Computed values

| Crystal | Case | Theory | Remark | Quadrupole coupling C_Q of ¹⁷O [MHz] |
|---|---|---|---|---|
| amorphous In-Ga-O with In:Ga = 1:1 | O atom (bonded to 1 In and 2 Ga; to 2 In and 2 Ga without the defect; 3.54 Å from the defect) at an O vacancy holding two H (charge 0; as two H on metals; the missing O was bonded to 1 In and 2 Ga; nearest metals Ga at 1.8 Å, In at 2.1 Å, Ga at 2.9 Å, Ga at 3.0 Å and Ga at 3.3 Å) | LAK on r2SCAN geometries | such values missed their lab check; a learned potential made the glass; includes a lasting rearrangement of the glass | 4.30 |